tetragonal Ti4WIn3 (P4/mmm), neutral In-site vacancy (V_In) (13-fold site), supercell of 32 atoms by HSE → D(E) averaged from about 0.4 eV below to about 0.4 eV above E_F 0.504 states/eV per atom
monoclinic FePd2Ni7 (P2/m), Cu atom occupying a Pd lattice site (Cu_Pd), 1/6 substitution by r²SCAN → D(E) averaged from about 0.4 eV below to about 0.4 eV above E_F 0.980 states/eV per atom, spin polarisation of the electronic states near the Fermi level -70.05 %, cell spin magnetic moment 26.07 Bohr magnetons, largest local spin magnetic moment μ_spin 3.142 Bohr magnetons
monoclinic LaMnOTe2 (C2/m), I atom occupying a Te lattice site (I_Te) (3-fold site), 1/12 substitution by mBEEF (remark: not the ground state) → D(E) averaged from about 0.4 eV below to about 0.4 eV above E_F 0.206 states/eV per atom, cell spin magnetic moment 25.68 Bohr magnetons, largest local spin magnetic moment μ_spin 4.383 Bohr magnetons
Zr3AlO (Cmcm) by WC → D(E) averaged from about 0.4 eV below to about 0.4 eV above E_F 0.630 states/eV per atom
tetragonal NbPd14Au (P4/mmm), neutral Pd-site vacancy (V_Pd) (site 1 of 5), supercell of 32 atoms by HSE → D(E) averaged from about 0.4 eV below to about 0.4 eV above E_F 0.703 states/eV per atom
tetragonal TaVPd6 (P4/mmm), Nb atom occupying a Ta lattice site (Nb_Ta), 1/4 substitution by HSE (remark: doubtful: the cell isn't fully relaxed) → D(E) averaged from about 0.4 eV below to about 0.4 eV above E_F 0.241 states/eV per atom, spin polarisation of the electronic states near the Fermi level 54.25 %, cell spin magnetic moment 8.971 Bohr magnetons, largest local spin magnetic moment μ_spin 2.374 Bohr magnetons
orthorhombic V3W (Immm) by TM → D(E) averaged from about 0.4 eV below to about 0.4 eV above E_F 1.310 states/eV per atom
tetragonal SnGe (P-4m2), neutral Ge-site vacancy (V_Ge) (next to 4 Sn), supercell of 32 atoms by GGA-PBEsol → D(E) averaged from about 0.4 eV below to about 0.4 eV above E_F 0.236 states/eV per atom
hexagonal Mg15Co (P-6m2), Zn atom occupying a Mg lattice site (Zn_Mg) (site 5 of 5), 1/45 substitution by AM05 (remark: doubtful) → D(E) averaged from about 0.4 eV below to about 0.4 eV above E_F 0.532 states/eV per atom, cell spin magnetic moment 2.962 Bohr magnetons
triclinic Pt4SSe5Te2 (P1), neutral Se antisite on the Pt site (Se_Pt) (site 4 of 4), supercell of 24 atoms by rev-vdW-DF2 → D(E) averaged from about 0.4 eV below to about 0.4 eV above E_F 0.286 states/eV per atom
β-ZrSi (Cmcm), Pb substituting for Si, 1 in 12 by r²SCAN → D(E) averaged from about 0.4 eV below to about 0.4 eV above E_F 0.343 states/eV per atom
monoclinic ScZrCoGe2 (C2/m) by vdW-DF-C09 → D(E) averaged from about 0.4 eV below to about 0.4 eV above E_F 0.627 states/eV per atom
hexagonal Zr2PtPdAl2 (P-6m2), neutral Zr-site vacancy (V_Zr), supercell of 36 atoms by DFT-LDA → D(E) averaged from about 0.4 eV below to about 0.4 eV above E_F 0.628 states/eV per atom
hexagonal V4AuC3 (P63/mmc), Ni atom occupying an Au lattice site (Ni_Au), 12.5% Ni-doped by r2SCAN+SOC → D(E) averaged from about 0.4 eV below to about 0.4 eV above E_F 0.570 states/eV per atom
tetragonal Sr2Pt4CuAl3 (P-4m2), neutral Al antisite on the Pt site (Al_Pt) (site 2 of 3), supercell of 30 atoms by r2SCAN+SOC → D(E) averaged from about 0.4 eV below to about 0.4 eV above E_F 0.405 states/eV per atom
AuZn5 (P21/m) by HSE → D(E) averaged from about 0.4 eV below to about 0.4 eV above E_F 0.216 states/eV per atom